Q: What does DD-RSH-CAM give for Ce_Ga in CuAu-I Ga0.5Al0.5As (atomically ordered alloy)?
A: The distance from the Ce atom to its nearest neighbour, As (charge 0) is 2.80 Å and the displacement of the Ce atom from the lattice site (charge 0) is 0.17 Å.